Calculated properties

With revPBE, we obtain for chalcopyrite copper gallium sulfide (110) (3.8 Å thick) (remark: doubtful: it includes the strain energy of another functional's geometry) a specific surface energy of 0.22 J/m^2.
Calculations on L10 PdPt (101) (6.7 Å thick) with PBEsol yield a specific surface energy of 1.83 J/m^2.
Calculations on InGaAlAs3 (100) (space group Imm2) (4.1 Å thick) with PBEsol yield a specific surface energy of 0.56 J/m^2.
Calculations on Ti2Ag (110) (space group I4/mmm) (16.1 Å thick) with LDA yield a specific surface energy of 2.20 J/m^2.
With PET-OMat-S (machine-learned potential), we obtain for Ag2CoSn (100) (space group P4/nmm) (8.2 Å thick) a specific surface energy of 0.97 J/m^2.
Calculations on In3P2As (11-20) (space group P3m1) (8.4 Å thick) with LDA (remark: doubtful: it includes the strain energy of another functional's geometry) yield a specific surface energy of 0.70 J/m^2.
With MS2, we obtain for Li3Ga2 (0001) (space group R-3m) (18.4 Å thick) (remark: doubtful: it includes the strain energy of another functional's geometry) a specific surface energy of 1.99 J/m^2.
With PBE, we obtain for PbBi (110) (space group P4/mmm) (5.0 Å thick) a specific surface energy of 0.23 J/m^2.